- tetragonal zinc silicate(110) surface [I4̄2d, No. 122], against: CdTe: band alignment (HSE06, as a correction to r²SCAN) (remark: about 2.1 eV less on a face of like energy) HSE06 valence band offset (hole barrier) from CdTe 4.02 eV